amorphous InGaZnO$_{4}$ with a low mass density of 4.75 g cm⁻³, O atom (bonded to 2 In and 1 Ga; 2.88 Å from the defect) at an O vacancy (charge +2; the missing O was bonded to 1 In and 2 Ga; nearest metals Ga at 1.9 Å, Ga at 2.0 Å, In at 2.4 Å, Ga at 3.3 Å and Ga at 3.5 Å) by r²SCAN (remark: not checked against measurements; a learned potential made the glass; without the cell's charged background, about 0.2 eV higher per unit of positive charge; with the core hole its sign may differ) → initial-state ΔBE(O 1s) vs. the O mean in the defect-free film 0.63 eV, initial-state ΔBE(O 1s) vs. the same atom without the defect 0.70 eV